UNpO₅ [C2/c, monoclinic] was studied in DFT-r2SCAN, where its sizes of spin moments (with spin-orbit coupling, U) equals 0.71 μB and its sizes of spin moments (with spin-orbit coupling, Np) equals 1.64 μB.